Crystal	Symmetry	System	Functional	Result
SrTeO₄ (strontium tellurate)	No. 60	free holes	HSE06+SOC	Seebeck coefficient at 300 K (doping 1e+18 per cm³) 718 μV/K; Seebeck coefficient at 300 K (doping 1e+19 per cm³) 520 μV/K; Seebeck coefficient at 300 K (doping 1e+20 per cm³) 324 μV/K; Seebeck coefficient at 300 K (doping 1e+21 per cm³) 151 μV/K
BaPd₃Ag₂	No. 191	-	DFT-r2SCAN	phonon-limited resistivity at 300 K 15.0 μΩ cm